DFT results

Sr2GeO4 (P21/c)
functional: PBEsol
E_f: -2.59 eV atom⁻¹

CaCu₄Zn₄ (I4/m, #87)
functional: HSE03
calculated energy gap: 0.00 eV

SrRuSi3 (I4mm), (100) surface, 8.4 Å film
functional: r2SCAN
surface energy: 1.05 J/m²

FeCo₂Ga (Fm3̄m, #225), Be dopant on a Fe site, on 1 of 8 sublattice sites
functional: r2SCAN
density of electronic states g(E) within roughly 0.4 eV on either side of the Fermi level: 0.527 states/eV per atom
spin polarization ratio near the Fermi energy: -26.76 %
cell spin magnetic moment: 36.86 Bohr magnetons
maximum local spin moment: 2.895 Bohr magnetons